NbO2 [P63/mmc] was studied in r²SCAN, where its density of states within about 0.2 eV of the Fermi energy equals 0.748 states/eV per atom. Within GGA-PBE, Hg5Se2Te3 [R3m] is found to have a volume per atom of 34 Å^3/atom. Within SevenNet-0 (machine-learned potential), SnGe3O8 [#12] is found to have an E_form of -1.6 eV/atom. Within PBE+D3, BiSbS3 [#8] is found to have a calculated Eg of 0.4 eV. Ga2AlNAs2 [#44] was studied in PET-OMat-S (machine-learned potential), where its volume per atom equals 19 Å^3/atom. Measurements on ZnS (zincblende, F-43m) find an electron affinity of 3.9 eV. Within PBE+D3, the (11-20) wurtzite ZnS surface (7.6 Å film) is found to have an electron affinity (EA) of 3.4 eV. Within GGA-PBEsol, the (10-11) NiFe surface [#166] (8.5 Å film) is found to have a work function Φ of 4.8 eV. the (010) ZrTiSi2 surface [#26] (15.4 Å film) was studied in r²SCAN (remark: doubtful: it includes the strain energy of another functional's geometry), where its surface energy γ equals 2.4 J m-2. Within PET-MAD-S 1.6+D3(BJ) (machine-learned potential), a nanosheet of InGaS2 [#156] (3 layers) is found to have a cleaving energy of 0.3 J m-2. AlVC2 [#186] was studied in GGA-PBEsol, where its lattice parameter along the a axis equals 3.296 Å and its cell length c equals 9.841 Å. A nanosheet of TaWSe4 [#8] (2 layers) was studied in PBE+D3(BJ), where its nearest-neighbor distance averaged over all atoms equals 2.554 Å, its vertical distance between the top and bottom atoms equals 9.690 Å and its average interlayer spacing equals 6.278 Å. L10 PdAu was studied in r²SCAN, where its polarization-averaged intraband plasma energy equals 6.726 eV, its in-plane Drude plasma frequency equals 6.919 eV, its ωp ∥ c equals 6.324 eV, its direction-averaged resistivity scaling figure of merit (ρ0λ) equals 9.362 10⁻¹⁶ Ω m², its resistivity–mean free path product in the basal plane equals 8.390 10⁻¹⁶ Ω m² and its ρ0λ along c equals 12.18 10⁻¹⁶ Ω m².